Calculations on Sn3Ge3Se2Te4 (space group Cm) with AK13 (remark: doubtful) yield a hole eff. mass (directional harmonic avg.) of 0.608 m_e. With PBEsol, we obtain for K2Hf2O5 (space group C2/m) (remark: doubtful) a hole eff. mass (directional harmonic avg.) of 2.670 m_e. With r2SCAN, we obtain for Pb3Hg2Zn3S8 (space group P3m1) a hole eff. mass (directional harmonic avg.) of 0.428 m_e. Calculations on high-temperature CuCN (cell parameters taken from AgCN) with r2SCAN+rVV10 yield a hole eff. mass (directional harmonic avg.) of 2.725 m_e. Calculations on PbTiAs2O8 (space group C2/m) (+4.5% biaxial strain in the (010) plane, other dimensions held) with PBEsol (remark: doubtful) yield a hole eff. mass (directional harmonic avg.) of 2.399 m_e. With r2SCAN+D3(BJ), we obtain for C6H11NO2 (space group Pna2_1) (P = 2 GPa) a hole eff. mass (directional harmonic avg.) of 1.850 m_e. With rVV10, we obtain for C12H10Cl2ZnN2O4 (space group P-1) (-3% strain applied along the [100] axis) (remark: doubtful) a hole eff. mass (directional harmonic avg.) of 1.308 m_e. With rev-vdW-DF2, we obtain for TiSnPtS6 (space group R3) (-1% (0001) biaxial strain) a hole eff. mass (directional harmonic avg.) of 1.131 m_e, an energy difference ΔE with respect to the unstrained lattice of 1.830 meV per atom and a direction-averaged in-plane stress σ_ip (positive for tension) of -1.344 GPa. With rVV10, we obtain for C2H4Bi4 (space group Cc) a hole eff. mass (directional harmonic avg.) of 0.888 m_e. Calculations on Rb2TaNbO6 (space group Imm2) with PBEsol (remark: doubtful) yield a hole eff. mass (directional harmonic avg.) of 1.581 m_e. Calculations on C14H8Te2 (space group P21/c) with LDA yield a hole eff. mass (directional harmonic avg.) of 1.982 m_e. Calculations on WMoAs2Br2 (space group P3m1) (-1% (0001) biaxial strain) with TASK yield a hole eff. mass (directional harmonic avg.) of 2.278 m_e. With LDA, we obtain for Cs6OSe2 (space group P-3m1) a hole eff. mass (directional harmonic avg.) of 1.022 m_e. Calculations on LaAg5Te4 (space group C2/m) with r2SCAN yield a hole eff. mass (directional harmonic avg.) of 0.144 m_e. Calculations on TlH2N (space group P2_1/m) (+0.5% (001) biaxial strain) with vdW-DF2 yield a hole eff. mass (directional harmonic avg.) of 0.820 m_e. Calculations on Zn2Zr3O8 (space group C2/m) with PBEsol yield a hole eff. mass (directional harmonic avg.) of 1.452 m_e. Calculations on SrSnO3 (space group Imma) (+3.6% uniaxial strain along [010], other dimensions held) with r2SCAN (remark: doubtful) yield a hole eff. mass (directional harmonic avg.) of 1.699 m_e. Calculations on Zr3TiO8 (space group I-42m) (+0.8% (001) biaxial strain) with HSE06 (remark: doubtful) yield a hole eff. mass (directional harmonic avg.) of 1.659 m_e. With EV93, we obtain for SiBr4 (space group C2/c) (P = 8 GPa) (remark: doubtful) a hole eff. mass (directional harmonic avg.) of 1.353 m_e. With vdW-DF-C09, we obtain for Li7TaO6 (space group R3) ([11-20]–[1-100] shear strain: +3%) a hole eff. mass (directional harmonic avg.) of 1.173 m_e, an energy difference ΔE with respect to the unstrained lattice of 1.268 meV per atom and a shearing stress (τ) of 1.434 GPa. Calculations on β-cristobalite SiO2 (space group I-42d) (+2.4% (100) biaxial strain) with r2SCAN (remark: doubtful: two programs disagree under PBEsol) yield a hole eff. mass (directional harmonic avg.) of 2.575 m_e. Calculations on CSe2 (space group Pa-3) (P = 1 GPa) with rVV10 yield a hole eff. mass (directional harmonic avg.) of 0.898 m_e. With mBJ, we obtain for Tl2PbF2I4 (space group I4/mmm) (remark: doubtful) a hole eff. mass (directional harmonic avg.) of 1.121 m_e. Calculations on cubic perovskite BaZrO3 with HISS (remark: doubtful) yield a hole eff. mass (directional harmonic avg.) of 1.165 m_e.